CuSeO₄·H₂O (P1̄) | DFT (r2SCAN) | elastic tensor component C24 -28.2 GPa | elastic tensor component C25 -8.2 GPa | elastic tensor component C26 12.3 GPa | elastic tensor component C34 -20.3 GPa | elastic tensor component C35 -1.3 GPa | elastic tensor component C36 -0.2 GPa